Calculations on Ni₂Se₃ (space group P2₁/m) with DFT (r2SCAN) yield a mean distance d_avg of the 6 nearest atoms from the Ni site of 2.431 Å.
With DFT (LDA), we obtain for SrCu₂PbSb₂ (space group P-3m1) a frequency of the lowest Γ-point optical mode (negative values denote imaginary frequencies) of 49.13 cm^-1.
With SOGGA11, we obtain for Cs2SeS2 (space group Cmc21) (-1% uniaxial strain along [001]) (remark: doubtful: it relaxed to a cell whose proportions differ from the given one's by over 8%) an E_strained − E_unstrained of 0.200 meV/atom and a longitudinal stress in uniaxial tension (+) or compression (−) of -0.061 GPa.
With SevenNet-0+D3(BJ) (machine-learned potential), we obtain for SrCa₄MgS₆ (space group C2/m) a frequency of the lowest Γ-point optical mode (negative values denote imaginary frequencies) of 102.9 cm^-1.
With PBEsol+DMFT, we obtain for V₈CrFe₃ (space group C2/m) (lattice parameters set to V₈CrW₃ values) a long-time d-shell moment in the paramagnet (maximum over sites) of 0.813 μB, a maximum equal-time d-shell moment of 2.146 μB and an effective mass enhancement of 1.639.
Calculations on MgGa2SnN4 (space group Pmm2) (-3.6% uniaxial strain along [010]) with DFT (r2SCAN) yield an E_strained − E_unstrained of 12.12 meV/atom and a longitudinal stress in uniaxial tension (+) or compression (−) of -8.520 GPa.
Calculations on TiMn₄Al (space group F-43m) (-1.5% isotropic strain within the (111) plane) with CHGNet 0.3.0 (machine-learned potential) yield an E_strained − E_unstrained of 4.751 meV/atom and a ⟨σ∥⟩ (tension positive) of -3.800 GPa.
With hybrid DFT (HSE06), we obtain for Heusler MnCo2Si (space group Fm-3m) (+2% biaxial strain in the (111) plane) a DOS near EF (about ±0.2 eV) of 0.237 states/eV per atom, an electron spin polarization in an energy window around EF of 43.61 % and a maximum spin magnetic moment on a single atom of 3.489 μB. In experiments on unstrained MnCo2Si (Heusler, Fm-3m), the ordered moment is 3.57 μB (for Mn).
With DFT (r2SCAN), we obtain for Ba₂AgAl (space group R3m) a DOS near EF (about ±0.2 eV) of 0.764 states/eV per atom, a mean Fermi speed of 2.739 10⁵ m/s, a Voigt–Reuss–Hill shear modulus of 5.42 GPa, a Hill-averaged Young's modulus of 14.28 GPa, a C11 of 33.57 GPa and a C12 of 12.05 GPa.
Calculations on MnCoF₆ (space group R-3) with MACE-MPA-0 (machine-learned potential) (remark: not the ground state) yield a C44 of 42.33 GPa, a Poisson's ratio from the Hill-averaged bulk and shear moduli of 0.158, a vL (polycrystal) of 4.697 km/s, an aggregate shear-wave velocity VS of 2.993 km/s and a Debye temperature (elastic) of 416.4 K.
Calculations on C₃₄H₁₆ (space group P2₁/c) with SCC-DFTB+LJ (tight binding) yield an average electron effective mass of 7.94 m0.
With hybrid DFT (HSE06), we obtain for GeP₂ (space group Pa-3) (remark: doubtful: it includes the strain energy of another functional's geometry) a ΔEf of 0.10 eV/atom.